First-principles data

Crystal & Space group & Method & E$_f$ [eV atom⁻¹] \\
\hline
Hf5ZrAlAs2 & Amm2 & HSE06 & -0.7 \\
Nd$_{2}$AlNO$_{3}$ & I4mm & PBEsol & -2.9 \\